{"compound": "PtSeTe(010) slab", "space_group": "C2/m, No. 12", "system": "8.0 Å film", "method": "mBEEF", "remark": "doubtful: it includes the strain energy of another functional's geometry", "surface energy [J/m2]": 0.81}
{"compound": "Rb2PdH2", "space_group": "I4/mmm", "system": "(001) surface, 12.7 Å film", "method": "PET-OMat-S (machine-learned potential)", "surface energy [J/m2]": 0.07}